DFT results

According to r2SCAN+rVV10, non-crystalline La16.7Si14.2B10.8O35.6N22.7 (remark: a learned potential made the glass) has a mass density of 4.508 g/cm3, a Young's modulus of elasticity of 88.291 GPa, a mean coordination of the cations of 4.898, an average bond length of 2.140 Å and a formation energy of -2.476 eV per atom. According to DFT (r2SCAN), non-crystalline Si15.6Al14.8B8.6O50.7N10.4 (remark: a learned potential made the glass) has a total dielectric constant (electronic + ionic) of 5.831.